Computed values

DFT (r2SCAN) run on Ta2C in P-3m1, substitutional Rh on the Ta site (RhTa) finished: net Bader charge of rhodium = -0.49 e, magnetic moment on the Rh atom = 0 Bohr magnetons, defect relaxation volume = -3.0 Å^3, d_min(Rh-C) = 2.22 Å
DFT (r2SCAN) run on rhodium interstitial in amorphous MgAl2O4, in the -1 charge state, mean over the most stable site of each cell (remark: a learned potential made the glass) finished: Q_B(Rh) = -0.91 e, total spin moment of the cell = 0.0 Bohr magnetons
DFT (r2SCAN) run on TiSi2 in Cmcm, Rh migration by the vacancy mechanism, on Ti's site, paired with a vacancy of Ti, axes a < c < b finished: Bader charge of Rh in the lowest-energy configuration = -1.02 e, magnetic moment of Rh in the lowest-energy state = 0 Bohr magnetons, relaxation volume in the lowest-energy state = -3.1 Å^3, minimum Rh-Si distance in the ground state = 2.38 Å
DFT (r2SCAN) run on CoSi2 in Fm-3m, migration of the Rh interstitial finished: Bader charge of Rh in the lowest-energy configuration = -1.69 e, magnetic moment of Rh in the lowest-energy state = 0 Bohr magnetons, relaxation volume in the lowest-energy state = 9.5 Å^3, minimum Rh-Si distance in the ground state = 2.41 Å, minimum Rh-Co distance in the ground state = 2.62 Å
DFT (r2SCAN) run on TiSi in Pnma, Rh diffusion via vacancies, Ti-site substitution plus Ti vacancy, b < c < a cell convention finished: Bader charge on Rh at the saddle point = -0.68 e, local magnetic moment on Rh in the transition state = 0 Bohr magnetons, saddle-point relaxation volume = 1.5 Å^3, minimum Rh-Si distance at the transition state = 2.48 Å, minimum Rh-Ti distance at the transition state = 3.20 Å
DFT (r2SCAN) run on an extra Rh atom in densified amorphous SiO2, charge +3, mean over cells' lowest sites (remark: the glass is a bond-switching model) finished: Q_B(Rh) = 1.44 e, total spin moment of the cell = 1 Bohr magnetons
DFT (r2SCAN) run on TiN in Fm-3m, Rh diffusion via vacancies, substituting for Ti, as a complex with a vacant Ti site finished: Bader charge on Rh at the saddle point = 0.26 e, local magnetic moment on Rh in the transition state = 0 Bohr magnetons, saddle-point relaxation volume = 6.5 Å^3, minimum Rh-N distance at the transition state = 1.98 Å, minimum Rh-Ti distance at the transition state = 2.56 Å
DFT (r2SCAN) run on WC in P-6m2, Rh diffusion via vacancies, substituting for W, as a complex with a vacant W site finished: Bader charge on Rh at the saddle point = 0.34 e, local magnetic moment on Rh in the transition state = 0 Bohr magnetons, saddle-point relaxation volume = -0.5 Å^3, minimum Rh-C distance at the transition state = 2.20 Å, minimum Rh-W distance at the transition state = 2.82 Å
DFT (r2SCAN) run on V2N in P-31m, Rh migration by the vacancy mechanism, on V's site, paired with a vacancy of V finished: Bader charge on Rh at the saddle point = -0.36 e, local magnetic moment on Rh in the transition state = 0 Bohr magnetons, saddle-point relaxation volume = 0.4 Å^3, minimum Rh-N distance at the transition state = 2.03 Å, minimum Rh-V distance at the transition state = 2.63 Å
DFT (r2SCAN) run on NbSi2 in P6222, migration of the Rh interstitial finished: Bader charge of Rh in the lowest-energy configuration = -2.44 e, magnetic moment of Rh in the lowest-energy state = 0 Bohr magnetons, relaxation volume in the lowest-energy state = 20.8 Å^3, minimum Rh-Si distance in the ground state = 2.20 Å, minimum Rh-Nb distance in the ground state = 2.74 Å
r2SCAN on r2SCAN+rVV10 geometries run on adsorbate-free Rh(111), surface Rh atom (bonded to 9 Rh, and to O of the adsorbate; 0.1 Å above the adsorbate-free surface's top heavy atom) beside intact adsorbed tBuOH, at a coverage of 1.01/nm² finished: ground-state QTAIM charge of Rh = 0.11 e, Q_Bader of Rh (final state, incl. core-hole charge) = -0.01 e
DFT (r2SCAN) run on MoC in P-6m2, Rh migration by the interstitial mechanism finished: Bader charge of Rh in the lowest-energy configuration = -0.39 e, magnetic moment of Rh in the lowest-energy state = 0 Bohr magnetons, relaxation volume in the lowest-energy state = 18.3 Å^3, minimum Rh-C distance in the ground state = 2.03 Å, minimum Rh-Mo distance in the ground state = 2.27 Å